Simulation summary

Calculations on C on O's site next to Zr on Hf's site in monoclinic HfO2 (P21/c) with PBE0 (remark: C_O–Zr_Hf(+6) has rearranged away from the named sites; C_O–Zr_Hf(+6) may not be converged; the host may rearrange around C_O(+6); C_O(+6) may not be converged) yield a binding energy of the complex for ($\mathrm{C_{O}}$–$\mathrm{Zr_{Hf}}$)$^{+6}$ from $\mathrm{C_{O}}^{+6}$ + $\mathrm{Zr_{Hf}}^{0}$ (positive means attraction) of 0.01 eV.

With PBE0, we obtain for $\mathrm{C_{O}}$-$\mathrm{Cu_{i}}$ in low quartz (SiO$_{2}$) a binding energy of the complex for ($\mathrm{C_{O}}$–$\mathrm{Cu_{i}}$)$^{+2}$ from $\mathrm{C_{O}}^{+1}$ + $\mathrm{Cu_{i}}^{+1}$ (positive means attraction) of 0.26 eV, a binding energy of the complex for ($\mathrm{C_{O}}$–$\mathrm{Cu_{i}}$)$^{+1}$ from $\mathrm{C_{O}}^{0}$ + $\mathrm{Cu_{i}}^{+1}$ (positive means attraction) of 0.99 eV, a binding energy of the complex for ($\mathrm{C_{O}}$–$\mathrm{Cu_{i}}$)$^{0}$ from $\mathrm{C_{O}}^{-1}$ + $\mathrm{Cu_{i}}^{+1}$ (positive means attraction) of 2.98 eV and a binding energy of the complex for ($\mathrm{C_{O}}$–$\mathrm{Cu_{i}}$)$^{-1}$ from $\mathrm{C_{O}}^{-2}$ + $\mathrm{Cu_{i}}^{+1}$ (positive means attraction) of 3.39 eV.

With HSE06, we obtain for Ge on Si's site next to Ti on Si's site in beta-Si3N4 (P63/m) (remark: Ge_Si–Ti_Si(-3) has rearranged away from the named sites; some electrons of Ge_Si–Ti_Si(-3) may be the host's own) a binding energy of the complex for Fermi level at the conduction band minimum (positive means attraction) of -0.97 eV.

Calculations on $\mathrm{Te_{Si}}$-$\mathrm{C_{i}}$ in Si with r2SCAN yield a binding energy of the complex for ($\mathrm{Te_{Si}}$–$\mathrm{C_{i}}$)$^{+2}$ from $\mathrm{Te_{Si}}^{+2}$ + $\mathrm{C_{i}}^{0}$ (positive means attraction) of 0.82 eV.

With HSE06, we obtain for C on O's site next to Ge on Zr's site in monoclinic ZrO2 (P21/c) (remark: some electrons of C_O–Ge_Zr(-4) may be the host's own) a binding energy of the complex for ($\mathrm{C_{O}}$–$\mathrm{Ge_{Zr}}$)$^{-4}$ from $\mathrm{C_{O}}^{-2}$ + $\mathrm{Ge_{Zr}}^{-2}$ (positive means attraction) of -0.82 eV.

With HSE06, we obtain for Al on Zr's site next to W on Hf's site in HfZrO4 (Pc) (an ordered alloy) (remark: the host may rearrange around Al_Zr(+1)) a binding energy of the complex for Fermi level at the host's own trapped hole's level (positive means attraction) of 0.22 eV.

With PBE0, we obtain for $\mathrm{Al_{Ga}}$-$\mathrm{Ca_{Ga}}$ in beta-Ga$_{2}$O$_{3}$ (C2/m) a binding energy of the complex for ($\mathrm{Al_{Ga}}$–$\mathrm{Ca_{Ga}}$)$^{+1}$ from $\mathrm{Al_{Ga}}^{0}$ + $\mathrm{Ca_{Ga}}^{+1}$ (positive means attraction) of 0.13 eV, a binding energy of the complex for ($\mathrm{Al_{Ga}}$–$\mathrm{Ca_{Ga}}$)$^{0}$ from $\mathrm{Al_{Ga}}^{0}$ + $\mathrm{Ca_{Ga}}^{0}$ (positive means attraction) of 0.09 eV and a binding energy of the complex for ($\mathrm{Al_{Ga}}$–$\mathrm{Ca_{Ga}}$)$^{-1}$ from $\mathrm{Al_{Ga}}^{0}$ + $\mathrm{Ca_{Ga}}^{-1}$ (positive means attraction) of 0.05 eV.

With HSE06, we obtain for $\mathrm{C_{Al}}$-$\mathrm{La_{Al}}$ in alpha-Al$_{2}$O$_{3}$ a binding energy of the complex for Fermi level in the middle of the gap (positive means attraction) of 0.74 eV and a binding energy of the complex for neutral pair from neutral constituents (positive means attraction) of 0.98 eV.

Calculations on $\mathrm{Sr_{La}}$-$\mathrm{Sr_{La}}$ in hexagonal La$_{2}$O$_{3}$ with r2SCAN yield a binding energy of the complex for ($\mathrm{Sr_{La}}$–$\mathrm{Sr_{La}}$)$^{-2}$ from $\mathrm{Sr_{La}}^{-1}$ + $\mathrm{Sr_{La}}^{-1}$ (positive means attraction) of -0.10 eV.

Calculations on $\mathrm{Mg_{Ga}}$-$\mathrm{Mn_{Ga}}$ in gallium nitride GaN with HSE06 yield a binding energy of the complex for Fermi level at the valence band maximum (positive means attraction) of 0.92 eV, a binding energy of the complex for Fermi level in the middle of the gap (positive means attraction) of 0.18 eV, a binding energy of the complex for Fermi level at the conduction band minimum (positive means attraction) of -0.49 eV and a binding energy of the complex for neutral pair from neutral constituents (positive means attraction) of 1.37 eV.

With PBE0, we obtain for N on O's site next to Zn on Ga's site in InGaZnO4 (P2/m) (an ordered alloy) (remark: the host may rearrange around N_O–Zn_Ga(+2); the host may rearrange around N_O(+3); N_O(+3) may not be converged) a binding energy of the complex for ($\mathrm{N_{O}}$–$\mathrm{Zn_{Ga}}$)$^{+2}$ from $\mathrm{N_{O}}^{+3}$ + $\mathrm{Zn_{Ga}}^{-1}$ (positive means attraction) of 1.78 eV.

With HSE06, we obtain for Zr on Al's site next to a vacancy of N in wurtzite AlN (P63mc) a binding energy of the complex for ($\mathrm{Zr_{Al}}$–$\mathrm{Va_{N}}$)$^{+3}$ from $\mathrm{Zr_{Al}}^{+1}$ + $\mathrm{Va_{N}}^{+2}$ (positive means attraction) of -0.68 eV, a binding energy of the complex for ($\mathrm{Zr_{Al}}$–$\mathrm{Va_{N}}$)$^{+2}$ from $\mathrm{Zr_{Al}}^{+1}$ + $\mathrm{Va_{N}}^{+1}$ (positive means attraction) of -0.29 eV, a binding energy of the complex for ($\mathrm{Zr_{Al}}$–$\mathrm{Va_{N}}$)$^{+1}$ from $\mathrm{Zr_{Al}}^{+1}$ + $\mathrm{Va_{N}}^{0}$ (positive means attraction) of 1.26 eV, a binding energy of the complex for ($\mathrm{Zr_{Al}}$–$\mathrm{Va_{N}}$)$^{0}$ from $\mathrm{Zr_{Al}}^{0}$ + $\mathrm{Va_{N}}^{0}$ (positive means attraction) of 2.57 eV, a binding energy of the complex for ($\mathrm{Zr_{Al}}$–$\mathrm{Va_{N}}$)$^{-1}$ from $\mathrm{Zr_{Al}}^{0}$ + $\mathrm{Va_{N}}^{-1}$ (positive means attraction) of 3.14 eV and a binding energy of the complex for ($\mathrm{Zr_{Al}}$–$\mathrm{Va_{N}}$)$^{-2}$ from $\mathrm{Zr_{Al}}^{-1}$ + $\mathrm{Va_{N}}^{-1}$ (positive means attraction) of 3.55 eV.

Calculations on $\mathrm{F_{O}}$-$\mathrm{Va_{Ge}}$ in α-quartz GeO$_{2}$ with r2SCAN (remark: F_O–v_Ge(+1) can rearrange into a lower defect; F_O–v_Ge can rearrange into a lower defect; v_Ge can rearrange into a lower defect) yield a binding energy of the complex for ($\mathrm{F_{O}}$–$\mathrm{Va_{Ge}}$)$^{+1}$ from $\mathrm{F_{O}}^{+1}$ + $\mathrm{Va_{Ge}}^{0}$ (positive means attraction) of 2.42 eV.

With HSE06, we obtain for $\mathrm{Ga_{Si}}$-$\mathrm{C_{i}}$ in 4H-SiC (P6$_{3}$mc) a binding energy of the complex for Fermi level at the valence band maximum (positive means attraction) of 1.21 eV, a binding energy of the complex for Fermi level in the middle of the gap (positive means attraction) of 0.86 eV, a binding energy of the complex for Fermi level at the conduction band minimum (positive means attraction) of -0.58 eV and a binding energy of the complex for neutral pair from neutral constituents (positive means attraction) of 2.20 eV.

With r2SCAN, we obtain for F on O's site next to a vacancy of Si in HfSiO4 (I41/amd) (remark: the host may rearrange around F_O–v_Si(+2); a lower state of F_O–v_Si(+2) may be missing; F_O–v_Si can rearrange into a lower defect; v_Si(+1) can rearrange into a lower defect; the host may rearrange around v_Si(+1); v_Si can rearrange into a lower defect) a binding energy of the complex for ($\mathrm{F_{O}}$–$\mathrm{Va_{Si}}$)$^{+2}$ from $\mathrm{F_{O}}^{+1}$ + $\mathrm{Va_{Si}}^{+1}$ (positive means attraction) of 3.36 eV.

Calculations on C on As's site next to Si on B's site in cubic BAs (F-43m) with HSE06 yield a binding energy of the complex for ($\mathrm{C_{As}}$–$\mathrm{Si_{B}}$)$^{0}$ from $\mathrm{C_{As}}^{-1}$ + $\mathrm{Si_{B}}^{+1}$ (positive means attraction) of 1.61 eV.

Calculations on $\mathrm{O_{P}}$-$\mathrm{Va_{P}}$ in gallium phosphide GaP with HSE06 (remark: the host may rearrange around O_P–v_P(0); O_P–v_P can rearrange into a lower defect; v_P can rearrange into a lower defect) yield a binding energy of the complex for Fermi level in the middle of the gap (positive means attraction) of 1.12 eV and a binding energy of the complex for neutral pair from neutral constituents (positive means attraction) of 1.58 eV.

With r2SCAN, we obtain for $\mathrm{Si_{Ge}}$-$\mathrm{H_{i}}$ in Ge a binding energy of the complex for ($\mathrm{Si_{Ge}}$–$\mathrm{H_{i}}$)$^{+1}$ from $\mathrm{Si_{Ge}}^{0}$ + $\mathrm{H_{i}}^{+1}$ (positive means attraction) of 0.03 eV and a binding energy of the complex for ($\mathrm{Si_{Ge}}$–$\mathrm{H_{i}}$)$^{-1}$ from $\mathrm{Si_{Ge}}^{0}$ + $\mathrm{H_{i}}^{-1}$ (positive means attraction) of 0.36 eV.

Calculations on $\mathrm{Ti_{Mg}}$-$\mathrm{Va_{O}}$ in magnesium oxide MgO with HSE06 yield a binding energy of the complex for Fermi level in the middle of the gap (positive means attraction) of -0.25 eV, a binding energy of the complex for Fermi level at the conduction band minimum (positive means attraction) of 0.85 eV and a binding energy of the complex for neutral pair from neutral constituents (positive means attraction) of 0.59 eV.

With HSE06, we obtain for $\mathrm{Si_{Ga}}$-$\mathrm{Va_{Ga}}$ in gallium arsenide GaAs (remark: v_Ga can rearrange into a lower defect) a binding energy of the complex for Fermi level at the valence band maximum (positive means attraction) of 0.20 eV, a binding energy of the complex for Fermi level in the middle of the gap (positive means attraction) of 0.88 eV, a binding energy of the complex for Fermi level at the conduction band minimum (positive means attraction) of 0.90 eV and a binding energy of the complex for neutral pair from neutral constituents (positive means attraction) of 1.55 eV.

Calculations on F on O's site next to N on O's site in Si2N2O (Cmc21) with PBE0 yield a binding energy of the complex for ($\mathrm{F_{O}}$–$\mathrm{N_{O}}$)$^{+1}$ from $\mathrm{F_{O}}^{+1}$ + $\mathrm{N_{O}}^{0}$ (positive means attraction) of 0.02 eV and a binding energy of the complex for ($\mathrm{F_{O}}$–$\mathrm{N_{O}}$)$^{0}$ from $\mathrm{F_{O}}^{+1}$ + $\mathrm{N_{O}}^{-1}$ (positive means attraction) of 0.69 eV.